Compound  Case  Method  Remark  Result
In-Ga-Zn oxide (amorphous, 1:3:6 metal atomic ratio)  Ga atom (bonded to 4 O; 3.25 Å from the defect) at an O vacancy (charge +2; the missing O was bonded to 2 Ga and 2 Zn; nearest metals Zn at 2.1 Å, Ga at 2.5 Å, Zn at 2.5 Å, Ga at 3.3 Å and Ga at 3.3 Å)  HSE06 on r2SCAN geometries  such values missed their lab check; a learned potential made the glass; includes a lasting rearrangement of the glass  NQCC C_Q for Ga-71 -16.4 MHz
amorphous In-Ga-Zn oxide (In:Ga:Zn = 1:4:1)  Ga atom (bonded to 4 O; 2.85 Å from the defect) at interstitial H (charge -1; as H on metal; nearest metals In at 1.9 Å, Ga at 1.9 Å, Zn at 2.6 Å, Ga at 2.8 Å and Zn at 3.1 Å)  r2SCAN  such values missed their lab check; a learned potential made the glass; usually not the lowest form at this charge; includes a lasting rearrangement of the glass  NQCC C_Q for Ga-71 -19.7 MHz; η$_{Q}$ 0.82